Simulation summary

GGA-PBEsol run on α-cristobalite SiO2(101) with 4.9 single silanols per nm², band of the Hf-Cl stretch of Cl bonded to Hf (2 modes per cell) at the reacting site after the step O-HfCl3* + H2Se → O-HfCl2(SeH)* + HCl (earlier: HfCl4 binds at O-H and loses Cl as HCl), 1.6 nm² cell (remark: such values missed their lab check in r2SCAN+rVV10; the product may have lower forms; less sure, as it couples to atoms that were held) finished: intensity-weighted harmonic frequency ΣI_iω_i/ΣI_i = 352 cm⁻¹